Ni4AuCuSn2 (space group R-3m), Cd substituting for Sn, 1 in 8 by r2SCAN+SOC (remark: doubtful: it includes the strain energy of another functional's geometry) → ΔE_sub 0.5 eV
SnSi4C5 (space group R3m), N substituting for C (site 3 of 5), 1 in 20 by LDA → ΔE_sub -0.4 eV
AlIn5P5As (space group P3m1, trigonal), cadmium dopant on an aluminum site (Cd_{Al}), 1/4 substitution by PBE (remark: doubtful: it includes the strain energy of another functional's geometry) → ΔE_sub 1.4 eV
MoTaS2Se2 (space group P-6m2, hexagonal), chlorine dopant on a sulfur site (Cl_{S}), -3% biaxial strain in the (0001) plane (indexed on the ordered cell), 1 in 8 by PET-OMat-S (machine-learned potential) (remark: doubtful: it includes the strain energy of another functional's geometry) → ΔE_sub 0.6 eV
CdMgSSe (space group P3m1, trigonal), antimony dopant on a magnesium site (Sb_{Mg}), 1/9 substitution by r²SCAN (remark: doubtful: it includes the strain energy of another functional's geometry) → ΔE_sub 4.8 eV
MoWSTe3 (space group P3m1, trigonal), bismuth dopant on a molybdenum site (Bi_{Mo}), 1/4 substitution by MACE-MPA-0 (machine-learned potential) (remark: doubtful: it includes the strain energy of another functional's geometry) → ΔE_sub 3.1 eV
hafnium titanium nitride (HfTiN2) (space group P4/mmm, tetragonal), tin dopant on a titanium site (Sn_{Ti}), 1/8 substitution by r²SCAN → ΔE_sub 6.5 eV
Sn2GeSi (space group R3m), Bi substituting for Sn (next to 1 Ge and 3 Si), 1 in 14 by PBEsol (remark: doubtful) → ΔE_sub 0.7 eV
β-BiI (space group C2/m), Se substituting for I (site 1 of 2), 1 in 12 by PBE+D3(BJ) (remark: doubtful) → ΔE_sub 1.0 eV
hafnium zirconium titanium oxide (HfZr2TiO8) (space group Pm, monoclinic), silicon dopant on a titanium site (Si_{Ti}), 1/4 substitution by r²SCAN (remark: doubtful: it includes the strain energy of another functional's geometry) → ΔE_sub 1.9 eV
HfZr2CN2 (space group I4mm), Mo substituting for Hf, 1 in 5 by PET-OMat-S (machine-learned potential) → ΔE_sub 2.9 eV
HgCdSTe (space group R3m, rhombohedral), antimony dopant on a tellurium site (Sb_{Te}), 1/7 substitution by PBE (remark: doubtful: it includes the strain energy of another functional's geometry) → ΔE_sub 1.3 eV
Li-Ga compound Li3Ga2 (space group R-3m, rhombohedral), aluminum dopant on a gallium site (Al_{Ga}), 1/14 substitution by PET-OMat-S (machine-learned potential) → ΔE_sub 0.3 eV
Y2ScInN4 (space group C2/m), Mg substituting for In, 1 in 4 by r2SCAN+SOC (remark: doubtful: it includes the strain energy of another functional's geometry) → ΔE_sub -0.6 eV
Cu3MgS2Se2 (space group P3m1, trigonal), gallium dopant on a magnesium site (Ga_{Mg}), 1/4 substitution by PBE (remark: doubtful: it includes the strain energy of another functional's geometry) → ΔE_sub 0.5 eV
gold antimonide (AuSb2) (space group Pa-3, cubic), phosphorus dopant on an antimony site (P_{Sb}), 1/16 substitution by PBEsol → ΔE_sub 0.5 eV
titanium antimonide (TiSb2) (space group I4/mcm, tetragonal), molybdenum dopant on a titanium site (Mo_{Ti}), 1/8 substitution by PBEsol → ΔE_sub 1.5 eV
BiCuOTe (space group P4/nmm, tetragonal), nitrogen dopant on an oxygen site (N_{O}), 1/8 substitution by SevenNet-0 (machine-learned potential) → ΔE_sub 2.6 eV
Zn3Cd2S3Te2 (space group R3m, rhombohedral), antimony dopant on a tellurium site (Sb_{Te}) (site 2 of 2), 1/8 substitution by PET-OMat-S (machine-learned potential) → ΔE_sub 1.4 eV
In3GaSe3S (space group P3m1), Hg substituting for Ga, 1 in 4 by PBE+D3(BJ) (remark: doubtful) → ΔE_sub 1.1 eV
gallium aluminum phosphide (GaAl4P5) (space group I-4, tetragonal), germanium dopant on a phosphorus site (Ge_{P}) (next to 4 Al), 1/15 substitution by LDA → ΔE_sub 2.5 eV
omeiite (OsAs2) (space group Pnnm, orthorhombic), carbon dopant on an arsenic site (C_{As}), 1/16 substitution by r²SCAN → ΔE_sub 4.0 eV
indium gallium aluminum nitride (In2Ga3AlN6) (space group P3m1, trigonal), oxygen dopant on a nitrogen site (O_{N}) (site 6 of 6), 1/24 substitution by r2SCAN+D3(BJ) (remark: doubtful: it includes the strain energy of another functional's geometry) → ΔE_sub -1.4 eV
Zn6S5Se (space group P3m1, trigonal), cadmium dopant on a zinc site (Cd_{Zn}) (site 2 of 6), 1/18 substitution by SevenNet-l3i5 (machine-learned potential) → ΔE_sub 0.4 eV
MgZnSi2O6 (space group R3), Bi substituting for Mg, 1 in 4 by PBE (remark: doubtful: it includes the strain energy of another functional's geometry) → ΔE_sub 7.8 eV
zinc blende SiGe, indium dopant on a silicon site (In_{Si}), 1/16 substitution by SevenNet-0 (machine-learned potential) → ΔE_sub 0.4 eV
TiMoTe4 (space group P-6m2), Bi substituting for Te (next to 3 Mo), 1 in 16 by rev-vdW-DF2 → ΔE_sub 1.2 eV
Mo3NbC2N2 (space group P3m1, trigonal), oxygen dopant on a nitrogen site (O_{N}) (next to 3 Mo and 3 Nb), +1.2% biaxial strain in the (0001) plane, 1/8 doping by r²SCAN → ΔE_sub -1.0 eV
rubidium lithium hydride (RbLi2H3) (space group P-3m1, trigonal), cadmium dopant on a lithium site (Cd_{Li}), 1/8 substitution by PBEsol (remark: doubtful: it includes the strain energy of another functional's geometry) → ΔE_sub 1.8 eV
CuZnO2 (space group P3m1), F substituting for O (site 3 of 6), 1 in 18 by PBEsol → ΔE_sub -1.1 eV
BaSrTi2O6 (space group P4mm), Hf substituting for Ti (6-fold site), 1 in 6 by RPBE (remark: doubtful: it includes the strain energy of another functional's geometry) → ΔE_sub -1.3 eV
Pt-Cu-Al compound PtCuAl3 (space group P3m1, trigonal), cobalt dopant on a copper site (Co_{Cu}), 1/6 substitution by r²SCAN (remark: doubtful: it includes the strain energy of another functional's geometry) → ΔE_sub -0.8 eV